Computed values

Compound; Symmetry; Theory; Result
Sr-Ni-In compound Sr3Ni4In4; I-43m, #217; r2SCAN; "d_NN(Ni–Ni) 2.50 Å; Ni–In nearest-neighbor distance 2.55 Å; Sr–In nearest-neighbor distance 3.27 Å"
ordered Cs0.8K0.2Au; P4/mmm, #123; r2SCAN; "d_NN(Au–Au) 3.09 Å; K–Au nearest-neighbor distance 3.36 Å; Cs–Au nearest-neighbor distance 3.69 Å"
C13H16Cl3NO7; P-1, #2; r²SCAN+rVV10; "H–N nearest-neighbor distance 1.01 Å; C–H nearest-neighbor distance 1.09 Å; C–O nearest-neighbor distance 1.21 Å; d_NN(C–C) 1.49 Å; C–Cl nearest-neighbor distance 1.77 Å"
KVO2F2; P2_1/m, #11; r2SCAN; "V–O nearest-neighbor distance 1.60 Å; V–F nearest-neighbor distance 1.84 Å; K–F nearest-neighbor distance 2.60 Å"
BaNd2Mo4O16; C2/c; r2SCAN; "Mo–O nearest-neighbor distance 1.71 Å; Nd–O nearest-neighbor distance 2.39 Å; Ba–O nearest-neighbor distance 2.71 Å"
SrSeF6; Fm-3m; r2SCAN; "Se–F nearest-neighbor distance 1.94 Å; Sr–F nearest-neighbor distance 2.41 Å"
Ag2TiTe3; C2/m; r²SCAN+rVV10; "Ti–Te nearest-neighbor distance 2.67 Å; Ag–Te nearest-neighbor distance 2.73 Å"
V-Pd-Cu compound VPd4Cu; Pmmm, #47; r2SCAN; "d_NN(Pd–Pd) 2.66 Å; Pd–Cu nearest-neighbor distance 2.70 Å; V–Pd nearest-neighbor distance 2.70 Å"
Au-Pd-Sn compound Au2PdSn; F-43m, #216; r2SCAN; "Au–Pd nearest-neighbor distance 2.86 Å; Au–Sn nearest-neighbor distance 2.86 Å"
cesium plutonium fluoride Cs4PuF10; C2/m, #12; r²SCAN+U; "d_NN(F–F) 2.00 Å; Pu–F nearest-neighbor distance 2.17 Å; Cs–F nearest-neighbor distance 2.91 Å"
C12H17ClN4O; P-1, #2; r²SCAN+rVV10; "H–N nearest-neighbor distance 1.02 Å; C–H nearest-neighbor distance 1.09 Å; C–O nearest-neighbor distance 1.23 Å; C–N nearest-neighbor distance 1.30 Å; d_NN(C–C) 1.41 Å; C–Cl nearest-neighbor distance 1.75 Å"
ZrTi2Nb6; C2/m; r2SCAN; "d_NN(Nb–Nb) 2.76 Å; Ti–Nb nearest-neighbor distance 2.79 Å; Zr–Nb nearest-neighbor distance 2.91 Å"